formula & symmetry & method & remark & result \\
\hline
cubic K2PdCl6 (110) with a fcc Al (110) overlayer & - & r²SCAN+rVV10 & - & shortest distance across 2.19 Å; interface dipole -2.18 eV \\
HfS2 monolayer on a Re (0001) electrode & - & r²SCAN+rVV10 & - & unrelaxed work of separation 1.35 J/m²; spacing 2.24 Å; work function of the contact 5.05 eV; change of vacuum level on adding the sheet 0.0161 eV \\
trigonal La2O3 (0001) with a rhombohedral CuAlO2 (01-12) overlayer & - & r²SCAN+rVV10 & - & work of separation 1.13 J/m²; shortest distance across 1.80 Å; interface dipole 0.855 eV \\
fcc Cu (111) contact on tetragonal ZnSiAs2 (110) & - & r²SCAN+rVV10 with HSE06 band edges & this method failed a lab check: a barrier's change between two metals on one substrate & electron barrier 0.956 eV; hole barrier 0.738 eV \\
orthorhombic GeAsSe (001) with a hexagonal NbN (10-10) overlayer & - & r²SCAN+rVV10 & - & shortest distance across 3.15 Å; interface dipole 0.0315 eV \\
cubic InAs (111)A with a 413 MAX phase AlTi4N3 (0001) overlayer & - & r²SCAN+rVV10 & - & shortest distance across 2.60 Å; interface dipole 0.726 eV \\
cubic ZrRu (100) with a C15 MgCu2 (100) overlayer & - & r²SCAN+rVV10 & - & work of separation 3.30 J/m²; shortest distance across 2.35 Å; contact potential 0.223 eV \\
junction between Cd0.4375Mg0.5625S0.5Se0.5 and InxAl1−xP (x = 0.9375) grown on Cd0.625Mg0.375S(110) & - & HSE06+SOC & this method failed a lab check: barrier for electrons & electron barrier from the first layer into the second -0.0213 eV \\
MnFeAl4 & P4/mmm, no. 123 & r2SCAN meta-GGA & - & volume 13.3 Å³/atom \\
Fddd Ag2SO4(001) on I4/mmm Ba2ZrO4(001) & - & r²SCAN+rVV10 with HSE06 band edges & - & valence offset (film less substrate) -0.433 eV; conduction offset (film less substrate) -1.88 eV \\
monoclinic Gd3BiO3 (100)/cubic KMgF3 (100) heterojunction & - & r²SCAN+rVV10 with HSE06 band edges & 4f levels left out & valence offset (film less substrate) 7.86 eV; conduction offset (film less substrate) -1.31 eV \\
Fm-3m NaCl(100) on P-4m2 InGaP2(001) [zincblende (100)] & - & r²SCAN+rVV10 with HSE06 band edges & - & valence offset (film less substrate) -3.85 eV; conduction offset (film less substrate) 1.05 eV \\
orthorhombic W2C (010) contact on orthorhombic BaSi2O5 (100) & - & r²SCAN+rVV10 with HSE06 band edges & this method failed a lab check: a barrier's change between two metals on one substrate & electron barrier 1.75 eV; hole barrier 4.93 eV \\
zinc-blende AlSb (111)B with a hexagonal Ta5N6 (0001) overlayer & - & r²SCAN+rVV10 & this method failed a lab check: work of separation & work of separation 2.17 J/m² \\
chalcopyrite ZnSnSb2 (100) with a tetragonal SrHBr (001) overlayer & - & r²SCAN+rVV10 & - & work of separation 0.112 J/m²; shortest distance across 3.53 Å; interface dipole 0.0271 eV \\
rhombohedral CaCN2 (01-12) with a hexagonal Zr (10-10) overlayer & - & r²SCAN+rVV10 & - & shortest distance across 2.22 Å; interface dipole 1.69 eV \\